At the DFT (r2SCAN) level, an O vacancy (charge 0) in amorphous gallium zinc oxide with an atomic Ga:Zn ratio of 2:1 (remark: not checked against measurements; a learned potential made the glass; with the core hole its sign may differ; some sites include a lasting rearrangement of the glass) shows an initial-state O 1s binding energy shift (averaged over O atoms within 4 Å of the defect, relative to the same atoms in the defect-free structure, mean of 32 sites) of -0.03 eV, an initial-state O 1s core-level shift (CLS) in binding energy, averaged over O within a 4 Å radius of the defect versus the same atoms in the pristine host, lowest among 32 defect sites of -0.34 eV, an initial-state O 1s binding energy shift (averaged over O atoms within 4 Å of the defect, relative to the same atoms in the defect-free structure, maximum of 32 sites) of 0.16 eV and a 1σ scatter of initial-state O 1s core-level binding-energy shifts over 32 sites, each averaged over the O within 4 Å of the defect, with respect to the same atoms in the defect-free structure of 0.11 eV.

According to DFT (r2SCAN), an O atom (bonded to 4 Ga; 2.60 Å from the defect) at an O vacancy holding two H (charge 0; as two H on metals; the missing O was bonded to 3 Ga; nearest metals Ga at 1.7 Å, Ga at 1.9 Å, Ga at 2.1 Å, Zn at 2.9 Å and Ga at 3.0 Å) in amorphous gallium zinc oxide with an atomic Ga:Zn ratio of 5:1 (remark: not checked against measurements; a learned potential made the glass; with the core hole its sign may differ) has an initial-state O 1s core-level shift (CLS) from the mean O binding energy in the defect-free film of 0.38 eV and an initial-state ΔBE(O 1s) vs. the same atom without the defect of 0.06 eV.

At the DFT (r2SCAN) level, an O atom (bonded to 2 In and 2 Zn; 2.86 Å from the defect) at an O vacancy holding one H (charge -1; as H on metal; the missing O was bonded to 4 In; nearest metals In at 1.7 Å, In at 2.4 Å, In at 2.4 Å, In at 2.8 Å and Zn at 3.4 Å) in amorphous indium zinc oxide with an atomic In:Zn ratio of 5:1 (remark: not checked against measurements; a learned potential made the glass; metals trap two of the electrons, and in HSE06 such forms are almost never as stable as charge +1; without the cell's charged background, about 0.2 eV higher per unit of positive charge; with the core hole its sign may differ) shows an initial-state O 1s core-level shift (CLS) from the mean O binding energy in the defect-free film of -0.40 eV and an initial-state ΔBE(O 1s) vs. the same atom without the defect of -0.28 eV.

According to DFT (r2SCAN), an O atom (bonded to 3 In and 1 Ga; 2.65 Å from the defect) at an O vacancy with one H 2.2 Å away (charge -1; as H on metal; the missing O was bonded to 4 In; the metals nearest to the vacant site are In at 1.8 Å, In at 2.0 Å, In at 2.4 Å, In at 2.6 Å and In at 3.7 Å) in amorphous In-Ga-Zn oxide (In:Ga:Zn = 3:1:1) (remark: not checked against measurements; a learned potential made the glass; it may ionize in a larger cell; metals trap two of the electrons, and in HSE06 such forms are almost never as stable as charge +1; without the cell's charged background, about 0.2 eV higher per unit of positive charge; with the core hole its sign may differ) has an initial-state O 1s core-level shift (CLS) from the mean O binding energy in the defect-free film of 0.35 eV and an initial-state ΔBE(O 1s) vs. the same atom without the defect of -0.28 eV.

At the DFT (r2SCAN) level, an O atom (bonded to 3 In and 1 Ga; 2.68 Å from the defect) at an O vacancy holding two H (charge +2; as one H on metal and a hydroxyl; the missing O was bonded to 3 In and 1 Ga; nearest metals In at 2.1 Å, In at 2.2 Å, Ga at 2.4 Å, In at 2.4 Å and Ga at 3.7 Å) in amorphous multicomponent oxide with In, Ga and Zn cations in a mole ratio of 3:2:1 (remark: not checked against measurements; a learned potential made the glass; without the cell's charged background, about 0.2 eV higher per unit of positive charge; with the core hole its sign may differ) shows an initial-state O 1s core-level shift (CLS) from the mean O binding energy in the defect-free film of 0.55 eV and an initial-state ΔBE(O 1s) vs. the same atom without the defect of 0.18 eV.

At the DFT (r2SCAN) level, an O atom (bonded to 2 In and 2 Zn; 3.44 Å from the defect) at an O vacancy holding one H (charge -1; as H on metal; the missing O was bonded to 1 In and 2 Zn; nearest metals Zn at 1.6 Å, Zn at 1.8 Å, In at 1.8 Å, Zn at 2.8 Å and In at 2.9 Å) in amorphous multicomponent oxide with In, Ga and Zn cations in a mole ratio of 1:1:4 (remark: not checked against measurements; a learned potential made the glass; metals trap two of the electrons, and in HSE06 such forms are almost never as stable as charge +1; without the cell's charged background, about 0.2 eV higher per unit of positive charge; with the core hole its sign may differ) shows an initial-state O 1s core-level shift (CLS) from the mean O binding energy in the defect-free film of -0.37 eV and an initial-state ΔBE(O 1s) vs. the same atom without the defect of -0.03 eV.

At the DFT (r2SCAN) level, an O atom (bonded to 2 Ga and 1 Zn; 3.82 Å from the defect) at an O vacancy with two H 2.2 and 4.7 Å away (charge +2; as one H on metal and a hydroxyl; the missing O was bonded to 2 In, 1 Ga and 1 Zn; the metals nearest to the vacant site are Zn at 2.0 Å, Ga at 2.1 Å, In at 2.5 Å, In at 2.9 Å and Ga at 3.2 Å) in amorphous multicomponent oxide with In, Ga and Zn cations in a mole ratio of 1:2:1 (remark: not checked against measurements; a learned potential made the glass; without the cell's charged background, about 0.2 eV higher per unit of positive charge; with the core hole its sign may differ) shows an initial-state O 1s core-level shift (CLS) from the mean O binding energy in the defect-free film of 0.25 eV and an initial-state ΔBE(O 1s) vs. the same atom without the defect of -0.02 eV.

According to DFT (r2SCAN), an O atom (bonded to 4 In; 3.06 Å from the defect) at an O vacancy holding one H (charge -1; as H on metal; the missing O was bonded to 2 In and 2 Zn; nearest metals Zn at 1.7 Å, In at 1.8 Å, Zn at 2.0 Å, In at 2.4 Å and In at 3.5 Å) in amorphous multicomponent oxide with In, Ga and Zn cations in a mole ratio of 2:1:3 (remark: not checked against measurements; a learned potential made the glass; it may ionize in a larger cell; metals trap two of the electrons, and in HSE06 such forms are almost never as stable as charge +1; without the cell's charged background, about 0.2 eV higher per unit of positive charge; with the core hole its sign may differ) has an initial-state O 1s core-level shift (CLS) from the mean O binding energy in the defect-free film of -0.01 eV and an initial-state ΔBE(O 1s) vs. the same atom without the defect of -0.07 eV.

According to DFT (r2SCAN), an O atom (bonded to 2 In and 1 Ga; 3.32 Å from the defect) at interstitial H (charge -1; as H on metal; nearest metals In at 1.9 Å, In at 2.1 Å, Ga at 2.8 Å, In at 3.0 Å and Ga at 3.0 Å) in amorphous multicomponent oxide with In, Ga and Zn cations in a mole ratio of 1:4:1 (remark: not checked against measurements; a learned potential made the glass; usually not the lowest form at this charge; without the cell's charged background, about 0.2 eV higher per unit of positive charge; with the core hole its sign may differ) has an initial-state O 1s core-level shift (CLS) from the mean O binding energy in the defect-free film of -0.02 eV and an initial-state ΔBE(O 1s) vs. the same atom without the defect of -0.04 eV.

According to DFT (r2SCAN), an O atom (neighbours Zn at 1.94 Å (which has 4 O), In at 2.09 Å (6 O), In at 2.27 Å (6 O), In at 2.30 Å (6 O)) in amorphous indium zinc oxide with an atomic In:Zn ratio of 2:1 (defect-free quenched configuration #3) (remark: not checked against measurements; a learned potential made the glass) has an initial-state O 1s core-level shift (CLS) from the mean O binding energy in the defect-free film of -0.08 eV.

At the DFT (r2SCAN) level, an O atom (bonded to 1 In and 3 Zn; 2.59 Å from the defect) at an O vacancy holding one H (charge -1; as H on metal; the missing O was bonded to 1 In, 1 Ga and 2 Zn; nearest metals Ga at 1.5 Å, Zn at 1.9 Å, In at 2.0 Å, Zn at 2.7 Å and Zn at 2.8 Å) in amorphous multicomponent oxide with In, Ga and Zn cations in a mole ratio of 5:1:6 (remark: not checked against measurements; a learned potential made the glass; it may ionize in a larger cell; metals trap two of the electrons, and in HSE06 such forms are almost never as stable as charge +1; without the cell's charged background, about 0.2 eV higher per unit of positive charge; with the core hole its sign may differ) shows an initial-state O 1s core-level shift (CLS) from the mean O binding energy in the defect-free film of -0.17 eV and an initial-state ΔBE(O 1s) vs. the same atom without the defect of -0.14 eV.

At the DFT (r2SCAN) level, an O atom (bonded to 1 Ga and 2 Zn; to 1 Ga and 3 Zn without the defect; 3.37 Å from the defect) at an O vacancy (charge +2; the missing O was bonded to 4 Zn; nearest metals Zn at 2.0 Å, Zn at 2.2 Å, Zn at 2.6 Å, Zn at 2.9 Å and Zn at 3.3 Å) in amorphous gallium zinc oxide with an atomic Ga:Zn ratio of 1:5 (remark: not checked against measurements; a learned potential made the glass; without the cell's charged background, about 0.2 eV higher per unit of positive charge; with the core hole its sign may differ) shows an initial-state O 1s core-level shift (CLS) from the mean O binding energy in the defect-free film of 0.07 eV and an initial-state ΔBE(O 1s) vs. the same atom without the defect of 0.20 eV.

According to DFT (r2SCAN), an O atom (bonded to 3 In and 1 Ga; 2.88 Å from the defect) at an O vacancy with one H 3.2 Å away (charge -1; as H on metal; the missing O was bonded to 3 In and 1 Ga; the metals nearest to the vacant site are Ga at 1.7 Å, In at 1.8 Å, In at 2.5 Å, Ga at 3.6 Å and Ga at 3.7 Å) in amorphous indium gallium oxide with an atomic In:Ga ratio of 1:1 (remark: not checked against measurements; a learned potential made the glass; metals trap two of the electrons, and in HSE06 such forms are almost never as stable as charge +1; without the cell's charged background, about 0.2 eV higher per unit of positive charge; with the core hole its sign may differ) has an initial-state O 1s core-level shift (CLS) from the mean O binding energy in the defect-free film of -0.32 eV and an initial-state ΔBE(O 1s) vs. the same atom without the defect of -0.13 eV.

At the DFT (r2SCAN) level, an O atom (bonded to 2 Ga and 1 Zn; 3.18 Å from the defect) at an O vacancy (charge 0; the missing O was bonded to 2 Ga and 1 Zn; nearest metals Ga at 1.7 Å, Zn at 1.9 Å, Ga at 2.9 Å, Ga at 3.0 Å and Ga at 3.6 Å) in amorphous gallium zinc oxide with an atomic Ga:Zn ratio of 1:1 (remark: not checked against measurements; a learned potential made the glass; includes a lasting rearrangement of the glass; with the core hole its sign may differ) shows an initial-state O 1s core-level shift (CLS) from the mean O binding energy in the defect-free film of -0.40 eV and an initial-state ΔBE(O 1s) vs. the same atom without the defect of -0.26 eV.

According to DFT (r2SCAN), an O atom (bonded to 2 Ga and 1 Zn; 3.74 Å from the defect) at interstitial H (charge -1; as a hydroxyl; nearest metals Zn at 2.3 Å, Zn at 2.4 Å, Ga at 2.6 Å, In at 2.6 Å and In at 3.0 Å) in amorphous multicomponent oxide with In, Ga and Zn cations in a mole ratio of 1:3:2 (remark: not checked against measurements; a learned potential made the glass; metals trap two of the electrons, and in HSE06 such forms are almost never as stable as charge +1; without the cell's charged background, about 0.2 eV higher per unit of positive charge; with the core hole its sign may differ) has an initial-state O 1s core-level shift (CLS) from the mean O binding energy in the defect-free film of -0.02 eV and an initial-state ΔBE(O 1s) vs. the same atom without the defect of 0.00 eV.

According to DFT (r2SCAN), an O atom (bonded to 4 In; 3.44 Å from the defect) at an O vacancy holding two H (charge +2; as one H on metal and a hydroxyl; the missing O was bonded to 3 In and 1 Ga; nearest metals Ga at 1.8 Å, In at 2.2 Å, In at 2.5 Å, In at 2.8 Å and In at 3.6 Å) in amorphous In-Ga-Zn oxide (In:Ga:Zn = 10:1:1) (remark: not checked against measurements; a learned potential made the glass; includes a lasting rearrangement of the glass; without the cell's charged background, about 0.2 eV higher per unit of positive charge; with the core hole its sign may differ) has an initial-state O 1s core-level shift (CLS) from the mean O binding energy in the defect-free film of -0.08 eV and an initial-state ΔBE(O 1s) vs. the same atom without the defect of 0.13 eV.